Simulation summary

AlB2N3 (I-4m2), (100) surface, 8.1 Å film
functional: PW91
ionization potential: 5.39 eV

CdGeSe2 (R3m, no. 160), two-dimensional structure, 2-layer-thick film
functional: rev-vdW-DF2
mean distance to the nearest neighbour: 2.605 Å
height between the outermost atoms: 12.73 Å
mean spacing of the layers: 7.811 Å